Calculated properties

Co3GaZr2 (P63/mmc), dilute Mo dopant
functional: r2SCAN
solution energy of Mo: 0.36 eV
solution energy of Mo at the solubility limit: 0.36 eV
ΔV per Mo atom: 7.4 Å³

CdMg3Se4 (P-43m)
functional: DD-RSH-CAM
bandgap calculated with the DD-RSH-CAM functional: 3.85 eV

CaRhIn4 (Pmma)
functional: r2SCAN
K_0: 68 GPa

Ag3Hg2In3Te8 (P-4)
functional: r2SCAN+rVV10
density ρ: 6.40 g/cm³
energy relative to competing phases: 2 meV per atom
cohesive energy: 2.70 eV atom⁻¹

Mo2BC (Cmcm), (101) surface
functional: r2SCAN
E_vac − E_F: 4.45 eV

ClGdH2 (R-3m)
functional: r2SCAN+rVV10
highest magnetic moment on any atom: 6.82 μB
volume magnetization μ_0M: 0.00 T
energy by which FM order is favored over the best competing order: -4 meV per magnetic atom

Au5SrZn (I-4m2)
functional: r2SCAN
density ρ: 13.74 g/cm³
energy relative to competing phases: 16 meV per atom
cohesive energy: 3.36 eV atom⁻¹
density of states at the Fermi level: 0.32 per eV per atom

zinc-blende CdTe (F-43m)
functional: an optimally tuned hybrid with spin-orbit coupling
calculated band gap E_g: 1.61 eV
lab value: band gap = 1.43 eV (zincblende, 298 K)